NbAl3 [I4/mmm], boron trapped by the niobium vacancy, B next to 4 Al and 1 Nb
functional: DFT-r2SCAN
B vibrational energy ħω (lowest of three modes, frozen host lattice): 39 meV
B vibrational energy ħω (middle of three modes, frozen host lattice): 59 meV
vibrational quantum hν of B in a rigid host (stiffest of three modes): 85 meV